{"compound": "InAlS3", "space_group": "P63/mmc", "method": "GGA-PBEsol", "remark": "without LO-TO splitting", "highest phonon wavenumber at q = 0 (without LO–TO splitting) [cm-1]": 450}